Within r2SCAN+rVV10, the etch step HCl(g) → Cl (on 1 Mo) + H (on 1 N) (HCl splitting its H-Cl bond, starting over Mo and N) on β-Mo2N (001), clean surface (periodic surface cell, 1.44 nm² in area) (remark: not checked against measurements; no saddle was found; r2SCAN+rVV10's magnetism here may be an artefact; the surface is metastable, as it has a lower form) is found to have an Ea from the initial state of the path of 0.00 eV.

Within HSE06-D3(BJ)//r2SCAN+rVV10, the reaction O-H* + SiH3(nBu) → O-SiH2(nBu)* + H2 (SiH3(nBu) = butylsilane) on methylated amorphous SiO2 as a model for SiOCH, with 2.8 Si–CH3 nm⁻² and 1.4 OH nm⁻² (1.45 nm² of surface per supercell) (remark: r2SCAN+rVV10 missed its lab check on barriers; one patch of a glass that a learned potential made; the slab may have a lower form) is found to have a transition-state energy relative to the adsorbed state of 1.65 eV and an ETS relative to the separated reactants of 0.92 eV.

The reaction O-H* + Hf(NO3)4 → O-Hf(NO3)3* + HNO3 on TiN(111) covered by a complete O layer continuing the N sublattice, with H on one third of the O atoms (0.93 nm² of surface per supercell) was studied in rev-vdW-DF2//r2SCAN+rVV10 (remark: r2SCAN+rVV10 missed its lab check on barriers; a lower path may exist; includes a rearrangement of the surface), where its transition-state energy relative to the adsorbed state equals 1.18 eV.

Within RPBE//r2SCAN+rVV10, the reaction aniline → NHPh* + H* (by N-H scission) on clean Ta(110) (1.23 nm² of surface per supercell) (remark: r2SCAN+rVV10 missed its lab check on barriers) is found to have a transition-state energy relative to the adsorbed state of 0.80 eV and an ETS relative to the separated reactants of -0.53 eV.

The reaction N-H* + HfCpCl3 → N-HfCl3* + CpH (HfCpCl3 = trichloro(cyclopentadienyl)hafnium) on AlN(0001) with 3/4 ML NH2 and 1/4 ML NH3 on the top-layer Al atoms (1.00 nm² of surface per supercell) was studied in optB88-vdW//r2SCAN+rVV10 (remark: r2SCAN+rVV10 missed its lab check on barriers; the polar slab has an unscreened field; the saddle may be that of another motion), where its transition-state energy relative to the adsorbed state equals 1.48 eV and its ETS relative to the separated reactants equals 0.72 eV.

The reaction SiH2Cl2(g) → SiH2Cl* + Cl* (dissociative adsorption; SiH2Cl goes to the Si atom and Cl to the Sb atom) at the two atoms of one dimer (bare Si and bare Sb) on otherwise H-passivated Si(001)-2×1 surface (slab model with a 2.36 nm² lateral cell) was studied in RPBE//r2SCAN+rVV10 (remark: r2SCAN+rVV10 missed its lab check on barriers; other bonds change too; the surface rearranged as it relaxed), where its activation barrier relative to the start of the reaction pathway equals 1.12 eV, its ETS relative to separated reactants equals 1.33 eV, its barrier for the reverse reaction equals 0.72 eV and its max(Ej − Ei) over all states i and later states j of the reaction path equals 1.33 eV.

Within r2SCAN on r2SCAN+rVV10 geometries, the reaction Si-O + HF → Si-F + H-O of one molecule with one Si-O bond in amorphous SiO2 with one OH group per six Si atoms (Si36O75H6 model) (for one 1.64 Å Si–O bond chosen for its low-energy transition state, attacked Si coordinated by 4 O, leaving O by 2 Si, Si–O–Si angle 120°) (remark: barely checked against measurements; the glass is a bond-switching model; probably about 0.2 eV too low, to judge by coupled cluster on molecules) is found to have an activation barrier ΔE‡ referenced to the molecule's most stable precursor state at the bond of 1.03 eV.

Within HSE06-D3(BJ)//r2SCAN+rVV10, the reaction SiCl2(g) + H* → SiHCl2* (insertion in a surface bond) at a surface Si atom on H-terminated Si(001)-(2×1) under −3.0% in-plane strain (slab model with a 2.22 nm² lateral cell) (remark: not checked against measurements) is found to have a forward reaction barrier from the adsorbed state of 0.68 eV, an ETS relative to separated reactants of -0.19 eV, a barrier for the reverse reaction of 1.96 eV and a max(Ej − Ei) over all states i and later states j of the reaction path of 0.68 eV.

The reaction PH2* → PH* + H* (decomposition of an adsorbed fragment; the group's H moves to a surface C atom that is bonded to its site) at two bonded surface atoms (Si-PH2 and bare C) on 4H-SiC(11-20) with H on all other sites (slab model with a 1.07 nm² lateral cell) was studied in rev-vdW-DF2//r2SCAN+rVV10 (remark: r2SCAN+rVV10 missed its lab check on barriers), where its activation barrier equals 0.91 eV and its barrier for the reverse reaction equals 1.73 eV.

Within r2SCAN+rVV10, the reaction O-H* + Hf(OiPr)4 → O-Hf(OiPr)3* + iPrOH (Hf(OiPr)4 = tetraisopropoxohafnium) on Cu2O(100) with 5.6 bridging OH/nm² (model of native copper oxide) (1.43 nm² of surface per supercell) (remark: this method missed its lab check on barriers; crowded by its periodic images; includes a rearrangement of the surface) is found to have a transition-state energy relative to the adsorbed state of 0.32 eV.

The reaction Si (adatom) + In (top layer) → Si (top layer) + In (adatom) (an adatom's exchange into the top layer) on bare InAs(110) surface (slab model with a 1.57 nm² lateral cell) was studied in r2SCAN+rVV10 (remark: not checked against measurements), where its activation barrier equals 0.46 eV and its barrier for the reverse reaction equals 1.50 eV.

Within RPBE//r2SCAN+rVV10, the etch step *TiF2 + *O + HF(g) + H2O(g) → *TiF2-F + *O-H + H2O(g) (HF splitting its H-F bond over TiF2 and O, with H2O as the proton's relay) on fluorinated anatase TiO2(101), with 5.2 terminal F and 5.2 bridging F per nm² (1.16 nm² cell) (remark: not checked against measurements; a higher saddle may lie on the way; the saddle covers only a later part of the step) is found to have an intrinsic barrier from the adsorbed state of 1.17 eV, a transition state energy with respect to the separated reactants of 1.19 eV and an effective activation energy Ea,eff (largest uphill climb from any state to a later one, desorption included) of 1.29 eV.

The reaction Mg-O + H2O → Mg-OH + H-O of one molecule with one Mg-O bond in non-crystalline CaMgSi2O6 (at one 1.91 Å bond picked as typical, with the attacked Mg bonded to 4 O, and the leaving O to 1 Si, 1 Mg and 1 Ca at angles of 98° and 142° to the bond) was studied in r2SCAN on r2SCAN+rVV10 geometries (remark: barely checked against measurements; a learned potential made the glass; other bonds change too; probably about 0.2 eV too low, to judge by coupled cluster on molecules; the search is unsure in glasses with a metal; includes the molecule's move from another atom, where it may react more easily; the attacked bond doesn't fully break), where its activation barrier ΔE‡ referenced to the molecule's most stable precursor state at the bond equals 1.11 eV.

Within rev-vdW-DF2//r2SCAN+rVV10, the etch step (*Ge)2(*GeH)GeF + H2O(g) → (*Ge)(*GeH)GeF(OH) + *GeH (H2O breaking the Ge-Ge back bond) on Ge(100)-(2×1), with one H on each dimer atom (1.28 nm² cell) (remark: r2SCAN+rVV10 missed its lab check on barriers) is found to have a ΔE‡ relative to the adsorbed reactants of 1.58 eV, a TS energy relative to isolated reactants of 1.16 eV and a reverse activation barrier of 0.79 eV.

Within rev-vdW-DF2//r2SCAN+rVV10, the reaction aniline → NHPh* + H* (by N-H scission, opening one of the surface's Si-N bonds) on amorphous Si3N4 with 4.3 × 10¹⁴ F/cm² and 4.3 × 10¹⁴ NH/cm² (1.16 nm² of surface per supercell) (remark: r2SCAN+rVV10 missed its lab check on barriers; its edge-sharing tetrahedra may be unusually reactive; one patch of a glass that a learned potential made; the slab has a lower form) is found to have a transition-state energy relative to the adsorbed state of 1.06 eV and an ETS relative to the separated reactants of 0.22 eV.

The etch step CH3Cl(g) → CH3 (on 1 O) + Cl (on 1 Al) (CH3Cl breaking its C-Cl bond) on clean (0001)-oriented α-Al2O3 slab (periodic surface cell, 1.37 nm² in area) was studied in rev-vdW-DF2//r2SCAN+rVV10 (remark: not checked against measurements), where its intrinsic barrier from the adsorbed state equals 1.08 eV, its transition state energy with respect to the separated reactants equals 0.24 eV and its reverse activation barrier, Ea,rev equals 1.91 eV.

Within RPBE//r2SCAN+rVV10, the reaction H2(g) → H* + H* (dissociative adsorption) at the two atoms of one dimer (bare As and bare As) on clean GaAs(001)-β2(2×4) (the dimer is a top one, 2.55 nm² cell) (remark: r2SCAN+rVV10 missed its lab check on barriers) is found to have a forward reaction barrier from the adsorbed state of 2.46 eV, an ETS relative to separated reactants of 2.51 eV, a barrier for the reverse reaction of 1.39 eV and a max(Ej − Ei) over all states i and later states j of the reaction path of 2.51 eV.

The reaction Al (adatom) + Ga (top layer) → Al (top layer) + Ga (adatom) (an adatom's exchange into the top layer) on bare GaSb(110) surface (slab model with a 1.58 nm² lateral cell) was studied in HSE06-D3(BJ)//r2SCAN+rVV10 (remark: not checked against measurements; its electronic state is in doubt), where its activation barrier equals 0.77 eV and its reverse activation barrier with an intermediate as starting state equals 1.15 eV.

The reaction MoCl5 → MoCl4* + Cl* at a full inhibitor layer of trimethoxy(propyl)silane (bound by Si(nPr)(OMe)3 → SiC5H13O2* + CH2O* + ½ H2; 2.0 per nm²), less one molecule per cell, on bare W(110) (1.48 nm² cell) was studied in rev-vdW-DF2//r2SCAN+rVV10 (remark: not checked against measurements; from a constrained structure, not a true saddle; its electronic state is in doubt; other bonds change too; the reference layer relaxed to a lower form), where its transition-state energy relative to the adsorbed state equals 0.51 eV.

The etch step HF(g) → F (on 3 Cu) + H (on 3 Cu) (HF breaking its H-F bond) on clean Cu(111) (periodic surface cell, 0.88 nm² in area) was studied in RPBE//r2SCAN+rVV10 (remark: not checked against measurements), where its intrinsic barrier from the adsorbed state equals 1.12 eV, its transition state energy with respect to the separated reactants equals 1.13 eV and its reverse activation barrier, Ea,rev equals 0.91 eV.

Within PBE0-D3(BJ) on r2SCAN+rVV10 geometries, the reaction Si-O + NH3 → Si-NH2 + H-O of one molecule with one Si-O bond in F-doped silicon oxide (SiOF) with 7 at.% F (amorphous Si36F8O68 model) (single bond of length 1.61 Å chosen for a low saddle-point energy, nearest neighbours 1 F and 3 O for the attacked Si and 2 Si for the leaving O, angle at the latter 135°) (remark: barely checked against measurements; the glass is a bond-switching model; other bonds change too; probably about 0.2 eV too low, to judge by coupled cluster on molecules; includes the molecule's move from another atom, where it may react more easily) is found to have an activation barrier ΔE‡ referenced to the molecule's most stable precursor state at the bond of 1.13 eV.

The reaction Si-H* + MoO2Cl2 → Si-MoO2Cl* + HCl (ligand exchange on a hydrogen-ended surface) on Si0.5Ge0.5(100)(2×1)-H with all dimer atoms singly H-terminated (slab model with a 1.22 nm² lateral cell) was studied in HSE06-D3(BJ)//r2SCAN+rVV10 with a ωB97M-V cluster correction (remark: not checked against measurements; one random arrangement of the alloy), where its forward reaction barrier from the adsorbed state equals 1.46 eV, its ETS relative to separated reactants equals 0.84 eV, its reverse barrier from the adsorbed products equals 0.77 eV and its maximum uphill energy along the full pathway through desorption, from any state to any later one equals 1.46 eV.

Within HSE06-D3(BJ)//r2SCAN+rVV10, the reaction O-H* + SiMe2(NMe2)2 → O-SiMe2(NMe2)* + HNMe2 (first ligand exchange) on hydroxylated HfO2 (monoclinic) (-111), 2.3 terminal + 2.3 bridging OH/nm^2 (slab model with a 1.31 nm² lateral cell) (remark: r2SCAN+rVV10 missed its lab check on barriers; a higher saddle may lie on the way; a lower path may exist; the barrier may be largely the molecule's release from another site) is found to have a forward reaction barrier from the adsorbed state of 1.05 eV, an ETS relative to separated reactants of -0.42 eV and a maximum uphill energy along the full pathway through desorption, from any state to any later one of 1.05 eV.

The reaction MoO2Cl2 → MoOCl2* + O* at a full inhibitor layer of HCOOH (bound by HCOOH → CHO2* + ½ H2; 7.2 per nm²) on bare Mo(110) (1.54 nm² cell) was studied in r2SCAN+rVV10 (remark: not checked against measurements; from a constrained structure, not a true saddle; the adsorbed precursor is ionized, so this holds only at about one per cell), where its transition-state energy relative to the adsorbed state equals 0.28 eV.